DFT results

formula  space group  case  theory  energy of formation [eV/atom]
Re3S4Se2  -  sheet  SevenNet-0 (machine-learned potential)  -0.39
Sn8CoAu  C222, No. 21  -  PET-OMat-S (machine-learned potential)  -0.09
InLa2  P63/mmc, No. 194  -  r2SCAN  -0.49
SnBaO3  Imma, No. 74  -  vdW-DF2  -2.46